When Pt₁₂FeNi₂ (space group I4/m, no. 87) is calculated with GGA-PBEsol, the net magnetization is 0.4 μ_B/atom.
When Cr5Ir (space group P4/mmm) (at 2 GPa) is calculated with PBEsol+DMFT, the largest long-lived d-shell local moment in the paramagnetic state is 0.402 μ_B, the largest instantaneous d-shell magnetic moment is 2.015 μ_B and the quasiparticle mass enhancement is 1.301.
We ran M06-HF on PbSnSe₂ (space group P2₁/m, no. 11) and found that its calculated bandgap energy is 5.5 eV.
We ran LDA on NbMoS₄ (space group P-3m1, no. 164) (on the lattice of NbMoSe4) and found that its calculated bandgap energy is 0.0 eV.
When Ti₂CrCoPt₂Al₂ (space group Pmmm, no. 47) (+1.5% uniaxial strain along [100], other dimensions held) is calculated with GGA-PBEsol, the net magnetization is 0.1 μ_B/atom.
We ran r²SCAN on Ir₈Ge (space group I4/mmm, no. 139) (+1% biaxial strain in the (110) plane) and found that its density of states within about 0.2 eV of the Fermi energy is 1.146 states/eV per atom, its E(ε) − E(0) is 3.152 meV/atom and its ⟨σ∥⟩ (tension positive) is 3.560 GPa.
When FeTe3 (space group P21/m) is calculated with PBEsol+DMFT, the largest long-lived d-shell local moment in the paramagnetic state is 0.678 μ_B, the largest instantaneous d-shell magnetic moment is 1.825 μ_B and the quasiparticle mass enhancement is 1.507.
We ran SOGGA11 on TaTiVSnS₈ (space group P2/m, no. 10) (remark: doubtful: it includes the strain energy of another functional's geometry) and found that its heat of formation is -0.8 eV per atom.
When Ca₃Sc₂O₆ (space group I4/mmm, no. 139) is calculated with LDA (remark: doubtful: it includes the strain energy of another functional's geometry), the heat of formation is -3.4 eV per atom.
When CuAlS₂ (space group R3m, no. 160) is calculated with PBE0, the absorption edge at α = 10 μm⁻¹ is 3.641 eV, the reflectance at 589 nm is 17.86 %, the refractive index n (λ = 589 nm) is 2.463, the imaginary refractive index (589 nm) is 0.040, the refractive index n (λ = 193 nm) is 2.832 and the imaginary refractive index (193 nm) is 0.971. In experiments on CuAlS2 (chalcopyrite, I-42d), the refractive index is 2.4.
When RaAg2SiS4 (space group I222) (+1.2% shear strain between [010] and [001]) is calculated with PET-MAD-S 1.6+D3(BJ) (machine-learned potential) (remark: doubtful), the E(ε) − E(0) is 0.021 meV/atom and the shear stress is 0.108 GPa.
When CuTa₂Sb₃ (space group P-4m2, no. 115) is calculated with r2SCAN+SOC, the atomic volume is 20 Å3/atom.
When Li₂YScTe₄ (space group P2/m, no. 10) is calculated with LDA (remark: doubtful), the me* is 0.40 m_0.
We ran MACE-MPA-0 (machine-learned potential) on AgCu₇ (space group Fm-3m, no. 225) and found that its atomic volume is 13 Å3/atom.
We ran GGA-PBEsol on SrN₆ (space group P2₁/m, no. 11) (remark: without LO-TO splitting) and found that its maximum zone-center phonon frequency (no LO-TO splitting) is 2279 cm⁻¹.
When TiVO₄ (space group I-4m2, no. 119) is calculated with PET-OMat-S (machine-learned potential), the atomic volume is 12 Å3/atom.
When CuNb13O33 (space group C2/m) (+4.5% biaxial strain in the (100) plane) is calculated with r²SCAN, the E(ε) − E(0) is 46.66 meV/atom and the ⟨σ∥⟩ (tension positive) is 10.64 GPa.
When KMnVF₆ (space group P312, no. 149) (-2% biaxial strain in the (0001) plane) is calculated with r²SCAN, the highest spin moment of any atom is 4.601 μ_B, the E(ε) − E(0) is 3.923 meV/atom and the ⟨σ∥⟩ (tension positive) is -1.758 GPa.
When RbYBiH (space group R3m, no. 160) is calculated with TASK, the me* is 1.50 m_0.
We ran CAM-B3LYP on arsenopyrite-type RhSb₂ (-2.4% uniaxial strain along [100]) (remark: doubtful) and found that its calculated direct gap Eg,dir is 2.498 eV.
We ran r²SCAN on WNb2Ge2Si4 (space group C2/m) and found that its avg. NN distance at the Nb site (10 neighbors) is 2.711 Å.
When Mn₃NbZn₈ (space group P3m1, no. 156) is calculated with PET-OMat-S (machine-learned potential) (remark: without LO-TO splitting), the maximum zone-center phonon frequency (no LO-TO splitting) is 326 cm⁻¹.
When TiNiAl₄ (space group F222, no. 22) is calculated with GGA-PBEsol, the atomic volume is 15 Å3/atom.
We ran r²SCAN on Ga₆S₂OSe₆ (space group Imm2, no. 44) and found that its heat of formation is -0.8 eV per atom.